{"formula": "cubic CrFe₄Rh", "sg": "No. 216", "xc": "PBEsol+DMFT", "maximum PM-phase persistent d-shell moment [μB]": 3.838, "highest instantaneous on-site magnetic moment of the d electrons [μB]": 4.029}
{"formula": "cubic Co₄AgSe₈ (001)", "sg": "No. 216", "case": "film 5.0 angstroms in thickness", "xc": "PBEsol+DMFT", "maximum PM-phase persistent d-shell moment [μB]": 0.346, "highest instantaneous on-site magnetic moment of the d electrons [μB]": 1.503, "quasiparticle mass renormalisation": 1.427}
{"formula": "hexagonal Cu₃Sn", "sg": "No. 194", "case": "substitutional Ni impurity at the Cu site (Ni_{Cu}), 1 out of 18", "xc": "PBEsol+DMFT", "maximum PM-phase persistent d-shell moment [μB]": 0.067, "highest instantaneous on-site magnetic moment of the d electrons [μB]": 0.941}
{"formula": "NbMoO4", "sg": "I-4m2", "case": "neutral Mo vacancy, 30-atom cell", "xc": "PBEsol+DMFT", "maximum PM-phase persistent d-shell moment [μB]": 0.548, "highest instantaneous on-site magnetic moment of the d electrons [μB]": 1.689}
{"formula": "monoclinic NiCr₂S₄", "sg": "No. 12", "xc": "PBEsol+DMFT", "maximum PM-phase persistent d-shell moment [μB]": 2.623, "highest instantaneous on-site magnetic moment of the d electrons [μB]": 2.991}
{"formula": "rhombohedral MgNi₃F₈", "sg": "No. 166", "case": "sheet, N = 2 layers", "xc": "PBEsol+DMFT", "maximum PM-phase persistent d-shell moment [μB]": 1.933, "highest instantaneous on-site magnetic moment of the d electrons [μB]": 1.950}
{"formula": "cubic Mn₃Ir", "sg": "No. 221", "xc": "PBEsol+DMFT", "maximum PM-phase persistent d-shell moment [μB]": 0.968, "highest instantaneous on-site magnetic moment of the d electrons [μB]": 2.262, "quasiparticle mass renormalisation": 2.200}
{"formula": "tetragonal ScTa₄Fe₅", "sg": "No. 123", "xc": "PBEsol+DMFT", "maximum PM-phase persistent d-shell moment [μB]": 0.874, "highest instantaneous on-site magnetic moment of the d electrons [μB]": 1.847, "quasiparticle mass renormalisation": 1.889}